{"formula": "monoclinic Rb3Pm2DyO6", "sg": "C2/m", "xc": "r2SCAN", "electron effective mass along a direction 9° from [001] [m_0]": 0.63, "effective mass of electrons in the plane perpendicular to that direction [m_0]": 0.60}
{"formula": "AgP4N7", "sg": "Pmn21", "xc": "r2SCAN", "electron effective mass along a [m_0]": 1.0, "electron effective mass me* along the c direction [m_0]": 1.1, "electron effective mass along the b axis [m_0]": 2.3}
{"formula": "angelellite (Fe4O3(AsO4)2)", "xc": "r2SCAN+U", "electron effective mass at 30° from the normal to the ab plane [m_0]": 5.5, "electron mass 21° off the a-axis [m_0]": 26}
{"formula": "triclinic C13H19F2NO5", "sg": "P-1", "xc": "r2SCAN+rVV10", "electron effective mass at 4° from the normal to the ab plane [m_0]": 1.8, "electron mass 3° off the a-axis [m_0]": 12}
{"formula": "RbSeF6", "sg": "R-3m", "xc": "r2SCAN", "in-plane electron effective mass m*ab [m_0]": 5.6, "electron effective mass me* along the c direction [m_0]": 14}
{"formula": "Na2CaThF8", "sg": "I-4m2", "xc": "r2SCAN", "in-plane electron effective mass m*ab [m_0]": 9.8, "electron effective mass me* along the c direction [m_0]": 34}
{"formula": "triclinic C12H11Br2HgN3O2", "sg": "P-1", "xc": "r2SCAN+rVV10", "electron effective mass at 7° from the b axis [m_0]": 3.5, "electron effective mass me* at 13° to [10−1] [m_0]": 5.5, "electron effective mass me* at 23° to [111] [m_0]": 14}
{"formula": "triclinic C8H10Br3Cu2NO2", "sg": "P-1", "xc": "r2SCAN+rVV10", "electron effective mass me* at 19° to [110] [m_0]": 6.6, "electron effective mass me* at 23° to [1−1−1] [m_0]": 14, "electron effective mass me* at 16° to [1−11] [m_0]": 39}
{"formula": "monoclinic RbK3In2Br6", "sg": "C2/m", "xc": "r2SCAN+rVV10", "electron effective mass along the b axis [m_0]": 0.40, "electron effective mass at 23° from the normal to the ab plane [m_0]": 0.65, "[10−1]-direction electron mass [m_0]": 1.3}
{"formula": "monoclinic MoP2O7", "sg": "P2_1/c", "xc": "r2SCAN+U", "electron mass 8° off the a-axis [m_0]": 44}
{"formula": "BaMnO3", "sg": "P-6m2", "xc": "r2SCAN+U", "in-plane electron effective mass m*ab [m_0]": 5.7, "electron effective mass me* along the c direction [m_0]": 13}
{"formula": "monoclinic FrCuCl3", "sg": "C2/c", "xc": "r2SCAN+rVV10", "electron effective mass me* at 13° to [101] [m_0]": 3.0, "electron effective mass me* at 23° to [10−1] [m_0]": 22}
{"formula": "monoclinic Sr2MnNbO6", "sg": "C2/c", "xc": "r2SCAN+U", "[10−1]-direction electron mass [m_0]": 0.44, "[101]-direction electron mass [m_0]": 6.3, "electron effective mass along the b axis [m_0]": 6.6}
{"formula": "UOCl2", "sg": "Pbam", "xc": "r2SCAN+U", "electron effective mass me* along the c direction [m_0]": 15}
{"formula": "orthorhombic CuCdSnO4", "sg": "Imma", "xc": "r2SCAN", "electron effective mass along the b axis [m_0]": 0.25, "electron effective mass along a [m_0]": 0.29, "electron effective mass me* along the c direction [m_0]": 0.31}
{"formula": "monoclinic Cs2NaTl3Cl6", "sg": "C2/m", "xc": "r2SCAN+rVV10", "electron mass 5° off the a-axis [m_0]": 0.50, "electron effective mass along the b axis [m_0]": 0.56, "electron effective mass at 5° from the normal to the ab plane [m_0]": 0.64}
{"formula": "C19H24N4O3", "sg": "P1", "xc": "r2SCAN+rVV10", "electron mass 8° off the a-axis [m_0]": 1.3, "electron effective mass at 8° from the normal to the ac plane [m_0]": 4.4}
{"formula": "Sb3O4F", "sg": "Cc", "xc": "r2SCAN+rVV10", "electron effective mass at 5° from the normal to the ab plane [m_0]": 0.88, "electron effective mass along the b axis [m_0]": 1.9, "electron mass 5° off the a-axis [m_0]": 3.0}
{"formula": "orthorhombic Li2AcPO", "sg": "Cmcm", "xc": "r2SCAN", "electron effective mass along a [m_0]": 0.39, "electron effective mass me* along the c direction [m_0]": 0.41, "electron effective mass along the b axis [m_0]": 2.0}
{"formula": "triclinic Li2BaIrCl8", "sg": "P-1", "xc": "r2SCAN+rVV10", "electron effective mass at 4° from the b axis [m_0]": 4.0, "electron effective mass along a direction 21° from [001] [m_0]": 22, "me* (16° from a*) [m_0]": 28}
{"formula": "monoclinic Sr6Se5", "sg": "C2/m", "xc": "r2SCAN+rVV10", "electron effective mass me* at 13° to [10−1] [m_0]": 0.54, "electron effective mass me* at 13° to [101] [m_0]": 0.56, "electron effective mass along the b axis [m_0]": 0.59}
{"formula": "PtAlTaO6", "sg": "P42nm", "xc": "r2SCAN", "in-plane electron effective mass m*ab [m_0]": 0.50, "electron effective mass me* along the c direction [m_0]": 0.97}
{"formula": "triclinic Mg2B2O5", "sg": "P-1", "xc": "r2SCAN", "me* (18° from a*) [m_0]": 0.38, "electron effective mass along a direction 36° from [001] [m_0]": 0.53, "electron effective mass at 32° from the normal to the ac plane [m_0]": 0.60}
{"formula": "monoclinic K3Nd2SmSe6", "sg": "C2/m", "xc": "r2SCAN+rVV10", "electron effective mass along the b axis [m_0]": 0.46, "electron effective mass along a [m_0]": 0.46, "electron effective mass perpendicular to the ab plane [m_0]": 0.72}
{"formula": "monoclinic Cs2LiNiF6", "sg": "C2/m", "xc": "r2SCAN+U", "me* (3° from a*) [m_0]": 21, "electron effective mass along the b axis [m_0]": 33}
{"formula": "rhombohedral Cu3(PO4)2", "sg": "R3", "xc": "r2SCAN", "in-plane electron effective mass m*ab [m_0]": 41, "electron effective mass me* along the c direction [m_0]": 18}
{"formula": "monoclinic BiOF", "sg": "P2_1/c", "xc": "r2SCAN", "electron effective mass me* at 13° to [101] [m_0]": 0.54, "electron effective mass along the b axis [m_0]": 0.87, "electron effective mass me* at 12° to [10−1] [m_0]": 1.8}
{"formula": "Ca2SmTaO6", "sg": "Pc", "xc": "r2SCAN", "electron effective mass along the b axis [m_0]": 2.9, "electron effective mass me* at 21° to [101] [m_0]": 3.1, "electron effective mass me* at 15° to [10−1] [m_0]": 3.4}
{"formula": "C8H20Cl4N2Pb", "sg": "P21/c", "xc": "r2SCAN+rVV10", "electron effective mass along the b axis [m_0]": 0.40, "electron effective mass me* along the c direction [m_0]": 0.44}
{"formula": "monoclinic C14H8Cl2N2O2", "sg": "P2_1/c", "xc": "r2SCAN+rVV10", "electron effective mass along a [m_0]": 4.8, "electron effective mass along the b axis [m_0]": 11}
{"formula": "scheelite HoCrO4", "xc": "r2SCAN+U", "in-plane electron effective mass m*ab [m_0]": 1.6, "electron effective mass me* along the c direction [m_0]": 6.2}
{"formula": "Li2MnSnCl6", "sg": "R3", "xc": "r2SCAN+U", "in-plane electron effective mass m*ab [m_0]": 1.9, "electron effective mass me* along the c direction [m_0]": 5.2}